[harmonic transition-state theory on optB88-vdW//rev-vdW-DF2] surface reaction SiH₃Cl* → SiH₂Cl* + H* on silicon-terminated tetragonal MoSi₂(112) precovered with 4.0 PF₃/nm², in-plane cell area 1.24 nm² (remark: the same calculation in rev-vdW-DF2 missed its lab check on clean surfaces' barriers; an adsorbed state may be short-lived; the layer has a lower arrangement that the search missed; the search may have missed a lower arrangement of the layer): log10 of the forward rate constant in s⁻¹ at 200 °C = 6.4, log10 of the forward rate constant in s⁻¹ at 300 °C = 7.3, log10 of the forward rate constant in s⁻¹ at 400 °C = 7.9
[harmonic transition-state theory on optB88-vdW//rev-vdW-DF2] adsorbed Al(C₂H₅)₃I → adsorbed Al(C₂H₅)₃ + adsorbed I on η2-CuAl(001) with Al/Cu termination, lattice axes labelled so that b < c < a (remark: the same calculation in rev-vdW-DF2 missed its lab check on barriers; only an estimate, as no saddle converged): log10 of the forward rate constant in s⁻¹ at 200 °C = 8.1, log10 of the forward rate constant in s⁻¹ at 300 °C = 9.0, log10 of the forward rate constant in s⁻¹ at 400 °C = 9.6, log10 of the reverse rate coefficient in s⁻¹ per surface site at 300 °C, for unit coverages of the reacting species = 6.4
[harmonic transition-state theory on RPBE//rev-vdW-DF2] surface reaction Al(dmap)Cl₂* -> AlCl₂* + dmap* over the Al-terminated (101̄1) surface of Ni₂Al₃, dmap: 1-dimethylamino-2-propoxide (remark: DFT didn't follow the whole path): log10 of the forward rate constant in s⁻¹ at 200 °C = 2.9, log10 of the forward rate constant in s⁻¹ at 300 °C = 4.7, log10 of the forward rate constant in s⁻¹ at 400 °C = 6.1, log10 of the reverse rate coefficient in s⁻¹ per surface site at 300 °C, for unit coverages of the reacting species = 3.4, common logarithm of the reaction probability per molecule striking the surface from the gas at 300 °C = -7.6
[harmonic transition-state theory on optB88-vdW//rev-vdW-DF2] bond scission of adsorbed CHCCHCCH that gives CHCCHCC* and H* on iridium (100) (remark: the same calculation in rev-vdW-DF2 missed its lab check on barriers): log10 of the forward rate constant in s⁻¹ at 200 °C = 3.5, log10 of the forward rate constant in s⁻¹ at 300 °C = 5.3, log10 of the forward rate constant in s⁻¹ at 400 °C = 6.5, log10 of the reverse rate coefficient in s⁻¹ per surface site at 300 °C, for unit coverages of the reacting species = 6.8
[harmonic transition-state theory on optB88-vdW//rev-vdW-DF2] decomposition of surface-bound HCOOH to surface-bound HCOO and H on Ru(0001) with 2.9 coadsorbed PF₃ per nm², in-plane cell area 1.02 nm² (remark: the same calculation in rev-vdW-DF2 missed its lab check on clean surfaces' barriers): log10 of the forward rate constant in s⁻¹ at 200 °C = 10.9, log10 of the forward rate constant in s⁻¹ at 300 °C = 11.3, log10 of the forward rate constant in s⁻¹ at 400 °C = 11.6, log10 of the reverse rate coefficient in s⁻¹ per surface site at 300 °C, for unit coverages of the reacting species = 2.6
[harmonic transition-state theory on rev-vdW-DF2] reaction TaHCp2(NH)* → TaCp2(NH)* + H* on N-terminated ε-TaN(10-11) (remark: this method missed its lab check on barriers): log10 of the forward rate constant in s⁻¹ at 200 °C = 12.1, log10 of the forward rate constant in s⁻¹ at 300 °C = 12.4, log10 of the forward rate constant in s⁻¹ at 400 °C = 12.5, log10 of the reverse rate coefficient in s⁻¹ per surface site at 300 °C, for unit coverages of the reacting species = 8.0
[harmonic transition-state theory on rev-vdW-DF2] reaction Zr(N(CH3)2)* → Zr* + N(CH3)2* on Al-terminated D023-ZrAl3(110) (remark: this method missed its lab check on barriers; the barrier may be too low, as DFT didn't follow the whole path; an earlier saddle may be higher): log10 of the forward rate constant in s⁻¹ at 200 °C = 1.9, log10 of the forward rate constant in s⁻¹ at 300 °C = 3.6, log10 of the forward rate constant in s⁻¹ at 400 °C = 4.9, log10 of the reverse rate coefficient in s⁻¹ per surface site at 300 °C, for unit coverages of the reacting species = 4.9
[harmonic transition-state theory on rev-vdW-DF2] scission of surface-bound CH₃C(O)₂CHC(CH₃)O into surface-bound CH₃C(CH)O and CH₃C(O)O on Pt(111) (remark: this method missed its lab check on barriers): log10 of the forward rate constant in s⁻¹ at 200 °C = 11.7, log10 of the forward rate constant in s⁻¹ at 300 °C = 12.0, log10 of the forward rate constant in s⁻¹ at 400 °C = 12.1, log10 of the reverse rate coefficient in s⁻¹ per surface site at 300 °C, for unit coverages of the reacting species = -2.9
[harmonic transition-state theory on rev-vdW-DF2] SiH₃Cl* → SiH₂Cl* + H* on Si-terminated TaSi₂(101̄2) with 11.8 Si/nm² preadsorbed, in-plane cell area 1.53 nm² (remark: this method missed its lab check on clean surfaces' barriers): log10 of the forward rate constant in s⁻¹ at 200 °C = 6.8, log10 of the forward rate constant in s⁻¹ at 300 °C = 7.7, log10 of the forward rate constant in s⁻¹ at 400 °C = 8.3, log10 of the reverse rate coefficient in s⁻¹ per surface site at 300 °C, for unit coverages of the reacting species = -0.9, common logarithm of the reaction probability per molecule striking the surface from the gas at 300 °C = -4.1
[harmonic transition-state theory on rev-vdW-DF2] CH₃NC(CH₃)NCH* fragmentation step giving CH₃CNCH* + CH₃N* on a CoSi₂(110) slab with an Co/Si mixed termination (remark: this method missed its lab check on barriers): log10 of the forward rate constant in s⁻¹ at 200 °C = 4.4, log10 of the forward rate constant in s⁻¹ at 300 °C = 5.9, log10 of the forward rate constant in s⁻¹ at 400 °C = 6.9, log10 of the reverse rate coefficient in s⁻¹ per surface site at 300 °C, for unit coverages of the reacting species = 2.4
[harmonic transition-state theory on rev-vdW-DF2] reaction Mo(CH₂CHCHCH₂)₃* + O* → Mo(CH₂CHCHCH₂)₂(CH₂CHCCH₂)* + OH* on Mo(110) precovered with 9.1 O per nm², in-plane cell area 1.75 nm² (remark: this method missed its lab check on clean surfaces' barriers; may be too fast, as any rise to the separated fragments isn't counted): 200 °C forward rate constant per site at unit coverages, log10(k/s⁻¹) = 0.9, 300 °C forward rate constant per site at unit coverages, log10(k/s⁻¹) = 3.4, 400 °C forward rate constant per site at unit coverages, log10(k/s⁻¹) = 5.2
[harmonic transition-state theory on rev-vdW-DF2] the reaction Rh(EtCp)(cod)* → Rh(cod)* + (EtCp)* on Rh(111) precovered with 1.3 (EtCp) per nm², 1.57 nm² cell, cod: 1,5-cyclooctadiene (remark: this method missed its lab check on clean surfaces' barriers; the path may rise further; only an estimate, as no saddle converged; may be too fast, as any rise to the separated fragments isn't counted): log10 of the forward rate constant in s⁻¹ at 200 °C = 3.4, log10 of the forward rate constant in s⁻¹ at 300 °C = 5.0, log10 of the forward rate constant in s⁻¹ at 400 °C = 6.1
[harmonic transition-state theory on rev-vdW-DF2] reaction Ti(CH3)2Cp2* → Ti(CH2)(CH3)Cp2* + H* on Si-terminated C54-TiSi2(111) precovered with 8.8 Si per nm², in-plane cell area 1.82 nm² (remark: this method missed its lab check on clean surfaces' barriers; a pose with a barely broken bond is lower; an adsorbed state may be short-lived; the search may have missed a lower arrangement of the layer; only an estimate, as no saddle converged; may be too fast, as any rise to the separated fragments isn't counted): log10 of the forward rate constant in s⁻¹ at 200 °C = 6.5, log10 of the forward rate constant in s⁻¹ at 300 °C = 7.3, log10 of the forward rate constant in s⁻¹ at 400 °C = 8.0
[harmonic transition-state theory on optB88-vdW//rev-vdW-DF2] reaction of adsorbed Zn(C₂H₅) with adsorbed WOF₄ to form adsorbed Zn(C₂H₅)F and WOF₃ on W(110) (remark: the same calculation in rev-vdW-DF2 missed its lab check on barriers; a lower path, on which other bonds change too, may exist; only an estimate, as no saddle converged): 200 °C forward rate constant per site at unit coverages, log10(k/s⁻¹) = 1.0, 300 °C forward rate constant per site at unit coverages, log10(k/s⁻¹) = 3.1, 400 °C forward rate constant per site at unit coverages, log10(k/s⁻¹) = 4.6
[harmonic transition-state theory on RPBE//rev-vdW-DF2] Br elimination from adsorbed SiBr₂CH₃ to adsorbed SiBrCH₃ on Si-terminated ZrSi₂(021) (lattice axes c < a < b) (remark: the saddle has no imaginary mode on a rigid slab; further bonds break past the saddle): log10 of the forward rate constant in s⁻¹ at 200 °C = 8.7, log10 of the forward rate constant in s⁻¹ at 300 °C = 9.4, log10 of the forward rate constant in s⁻¹ at 400 °C = 9.9, log10 of the reverse rate coefficient in s⁻¹ per surface site at 300 °C, for unit coverages of the reacting species = 3.3
[harmonic transition-state theory on RPBE//rev-vdW-DF2] reaction Ru(acac)2(CO)* → Ru(acac)2* + CO* on Al/Ru-terminated RuAl(110), acac: acetylacetonate (remark: the barrier may be too low, as DFT didn't follow the whole path): log10 of the forward rate constant in s⁻¹ at 200 °C = 6.3, log10 of the forward rate constant in s⁻¹ at 300 °C = 7.6, log10 of the forward rate constant in s⁻¹ at 400 °C = 8.4, log10 of the reverse rate coefficient in s⁻¹ per surface site at 300 °C, for unit coverages of the reacting species = 3.0